formula, case, theory, remark, "energy of reaction of ½F2 with the oxygen vacancy of charge 0 to give a filled site of charge +1 (Fermi level at the bottom of the conduction band, negative if energetically favourable) [eV]", "energy of reaction of ½F2 with the oxygen vacancy of charge +2 to give a filled site of charge +1 (Fermi level at the bottom of the conduction band, negative if energetically favourable) [eV]"
one F atom replacing one O atom in a-InGaZnO4, "at an O site originally bonded to Ga at 1.86 Å, Ga at 1.90 Å, Zn at 2.06 Å, In at 2.29 Å", HISS, a learned potential made the glass; not checked against measurements; one site in one model, -4.72, -4.90